Calculated properties

| Crystal | Symmetry | Case | Functional | Remark | Result |
|---|---|---|---|---|---|
| a-SiO2 (1.4 free OH nm⁻²) | - | etch step (*O)SiF3 + HF(g) + NH3(g) → *OH + NH3(g) + SiF4(g) (HF breaking the last Si-O back bond, with NH3 as the proton's relay; once the site has reacted with 2 HF), at the Si atom initially coordinated to three F at 1.56, 1.57 and 1.58 Å and one O at 1.59 Å, breaking the 1.59 Å bond, 1.45 nm² supercell | HSE06-D3(BJ)//r²SCAN+rVV10 with a ωB97M-V cluster correction | r2SCAN+rVV10 missed its lab check on barriers; a barrierless path may exist; a higher saddle may lie on the way; one patch of a glass that a learned potential made; one site of one small amorphous model; the saddle covers only a later part of the step; the surface is metastable, as it has a lower form | ΔE‡ relative to the initial state of the path 0.42 eV; transition state energy ETS referenced to the free reactants -0.94 eV; overall energy barrier (largest increase from any state to a subsequent one, including desorption) 1.38 eV |
| amorphous Ga2O3 | - | O atom (bonded to 3 Ga; 3.86 Å from the defect) at interstitial H (charge +1; as a hydroxyl; nearest metals Ga at 2.3 Å, Ga at 2.6 Å, Ga at 2.7 Å, Ga at 2.7 Å and Ga at 2.9 Å) | LAK on r²SCAN geometries | such values missed their lab check; a learned potential made the glass | electric quadrupole coupling constant C_Q of the O-17 nucleus 4.59 MHz |
| initially bare Rh(100), after adsorbing 20.9 F per nm² | - | 1.15 nm² cell | r²SCAN+rVV10 | a rebuilt layer, which a real surface needn't reach; from a provisional projection; its electronic state is in doubt; r2SCAN+rVV10's magnetism here may be an artefact | arithmetic mean of the F-Rh ICOHP over added F atoms bonded to 2 Rh -2.52 eV; mean ICOBI per F–Rh bond, added F with 2 Rh neighbors 0.31 |
| monoclinic HfO2 | P21/c | Ca on Hf's site next to F on O's site, charge -1, on the O site with 3 Hf at 2.04 to 2.14 Å, atom: Ca with 6 O at 2.19 to 2.38 Å and 1 F at 2.24 Å, part of the defect | PBEsol ΔSCF on r²SCAN geometries | such values missed their lab check, which had only other elements | ΔEB(Ca 2p) relative to Ca_Hf (q = -2) 0.50 eV |
| hydroxylated bixbyite In2O3(111), with 3.4 bridging OH per nm² | - | C atom (in CHO2; bonded to H and 2 O) of reacted HCOOH (split into CHO2 (on In) and H (on O)), coverage 0.56 per nm² | HSE06 ΔSCF on r²SCAN+rVV10 geometries | other products may be lower; less sure, as electrons probably drifted into a level that the hole pulls down | C 1s BE (vs. E_vac of the adsorbate-free surface, one-point calibration to experiment) 293.39 eV |
| (Zn, La) co-substituted perovskite BaZrO3 (1 Zn on Zr sites and 2 La on Ba sites per 8 formula units) | - | most stable configuration found, fully relaxed, P1 symmetry, pseudocubic a ≤ b ≤ c | DFT-LDA | not checked against measurements | a-axis length 4.095 Å; cell parameter along the b axis 4.110 Å; unit cell parameter c 4.114 Å; cell volume per formula unit 69.24 Å3; mean interoctahedral B–X–B bond angle 161.7 degrees; largest deviation of α, β or γ from 90° 0.1 degrees |
| rutile SnO2 | P42/mnm | Co on Sn's site, net spin 3 μB at charge 0 and 4 μB at charge -1, in a metastable form at charge 0 | DFT (r2SCAN) | a lower electronic state was found; such barriers missed their lab check, and real ones can be far lower | classical electron capture barrier at charge 0 from the configuration coordinate diagram 0.01 eV; Marcus barrier height for electron trapping at the defect with charge 0 0.02 eV; classical barrier to hole trapping by the defect in charge state -1, from configuration-coordinate curves 0.00 eV; Marcus barrier for valence-band hole capture by the -1 charge state 0.00 eV |
| reaction Ir(EtCp)(cod)* → Ir(EtCp)* + cod* on Ir(111) precovered with 3.7 CO per nm² | - | 1.61 nm² cell, cod: 1,5-cyclooctadiene | RPBE//rev-vdW-DF2 | the barrier may be too high, as the path starts above the reactants' lowest state; a lower path, on which other bonds change too, may exist; DFT didn't follow the whole path; the reactant is unbound in this method, so this means little | intrinsic activation energy of the surface step, from the adsorbed reactant 2.49 eV |
| the gas-phase dissociative ionization e⁻ + Hf(NH2)(NMe2)3 → Hf(NH2)(NMe2)2 + NMe2⁺ (rearranged) + 2 e⁻ | - | - | B2GP-PLYP-D3(BJ)//ωB97X-D3(BJ) | not checked against measurements | thermodynamic energy threshold E_thr at 0 K 9.89 eV |
| the aqueous oxidation of the In-P bond of In(OH)2(H2O)-PH2 (a cluster model of InP) by H2O2 | - | 4 further explicit waters, etchant at 1 mol/L, an alternative to the lowest path found, multistep oxidation | PBE0-D3(BJ)/SMD//B3LYP-D4 | this method missed its lab check; the metal has fewer neighbors than in many solids, so may react far more easily than its film; the metal may hold too few waters; ωB97M-V's barriers on metals are below measured ones | activation free energy at 25 °C (largest rise from the reactants or any earlier minimum) 101.0 kJ mol⁻¹ |
| amorphous In-Ga oxide (In:Ga = 2:1) | - | O atom (bonded to 2 In and 1 Ga; 2.50 Å from the defect) at an O vacancy holding one H (charge -1; as H on metal; the missing O was bonded to 2 In and 1 Ga; nearest metals Ga at 1.9 Å, In at 2.1 Å, In at 2.3 Å, In at 3.2 Å and Ga at 3.3 Å) | LAK on r²SCAN geometries | such values missed their lab check; a learned potential made the glass; metals trap two of the electrons, and in HSE06 such forms are almost never as stable as charge +1; the sign means little, as η is near 1 | electric quadrupole coupling constant C_Q of the O-17 nucleus 3.05 MHz |
| HfZrO4 | P-1 | Ce on Zr's site, an ordered alloy | DD-RSH-CAM | not checked against measurements | zero-phonon line for hole capture in charge state -1 4.40 eV; structural relaxation energy after a defect of charge -1 captures a hole 1.17 eV; avg. phonon energy (h⁺ capture at q = -1) 78 meV; lower limit on the Huang–Rhys factor for hole capture by a center of charge -1 15.1; classical energy barrier for hole capture by multiphonon emission at charge -1 2.22 eV; Eem (radiative h⁺ capture, initial charge -1) 3.23 eV |